Computed values

Q: What does r²SCAN give for ZrTi₂O [Cmmm]?
A: The electron occupation of the 4d subshell per zirconium atom is 3.0, the E_F-referenced center of mass of the occupied Zr 4d partial DOS is -1.72 eV, the electron occupation of the 3d subshell per titanium atom is 2.8, the E_F-referenced center of mass of the occupied Ti 3d partial DOS is -1.56 eV, the electron occupation of the 2p subshell per oxygen atom is 4.9 and the E_F-referenced center of mass of the occupied O 2p partial DOS is -7.29 eV.

Q: What does r2SCAN+rVV10 give for NaCrGeS₃ [P2₁/m]?
A: The electron occupation of the 3d subshell per chromium atom is 4.7, the normalized first moment of the occupied Cr 3d projected density of states about the VBM is -2.58 eV, the electron occupation of the 4s subshell per germanium atom is 1.7, the normalized first moment of the occupied Ge 4s projected density of states about the VBM is -7.24 eV, the electron occupation of the 4p subshell per germanium atom is 2.1 and the electron occupation of the 3p subshell per sulfur atom is 4.7.

Q: What does r²SCAN give for Ba₂Au₅Ga₃ [P-4m2]?
A: The electron occupation of the 4p subshell per gallium atom is 2.4 and the E_F-referenced center of mass of the occupied Ga 4p partial DOS is -3.08 eV.

Q: What does r²SCAN give for La5RuIr2 [Cm]?
A: The electron occupation of the 5d subshell per lanthanum atom is 2.0, the E_F-referenced center of mass of the occupied La 5d partial DOS is -2.12 eV, the electron occupation of the 4f subshell per lanthanum atom is 0.2, the E_F-referenced center of mass of the occupied La 4f partial DOS is -1.96 eV, the electron occupation of the 4d subshell per ruthenium atom is 7.4 and the E_F-referenced center of mass of the occupied Ru 4d partial DOS is -2.01 eV.

Task: estimate the r²SCAN result for Y₂Rh₂Ag [P4/mbm].
Answer: electron occupation of the 4d subshell per yttrium atom 1.9, E_F-referenced center of mass of the occupied Y 4d partial DOS -2.55 eV, electron occupation of the 4d subshell per rhodium atom 8.5, E_F-referenced center of mass of the occupied Rh 4d partial DOS -2.32 eV, electron occupation of the 4d subshell per silver atom 9.8 and E_F-referenced center of mass of the occupied Ag 4d partial DOS -5.03 eV

Q: What does r²SCAN give for CuGa₅ [P2₁/m]?
A: The electron occupation of the 3d subshell per copper atom is 9.7, the E_F-referenced center of mass of the occupied Cu 3d partial DOS is -4.00 eV, the electron occupation of the 4s subshell per gallium atom is 1.1, the E_F-referenced center of mass of the occupied Ga 4s partial DOS is -6.12 eV, the electron occupation of the 4p subshell per gallium atom is 2.0 and the E_F-referenced center of mass of the occupied Ga 4p partial DOS is -4.17 eV.

Task: estimate the r²SCAN result for V₅Te₄ [C2/m].
Answer: electron occupation of the 3d subshell per vanadium atom 3.9, E_F-referenced center of mass of the occupied V 3d partial DOS -2.00 eV, electron occupation of the 5s subshell per tellurium atom 1.8, E_F-referenced center of mass of the occupied Te 5s partial DOS -12.27 eV, electron occupation of the 5p subshell per tellurium atom 4.5 and E_F-referenced center of mass of the occupied Te 5p partial DOS -3.96 eV

Task: estimate the r²SCAN result for Sc₃CSeF [P2₁/m].
Answer: electron occupation of the 2p subshell per fluorine atom 5.6 and E_F-referenced center of mass of the occupied F 2p partial DOS -8.50 eV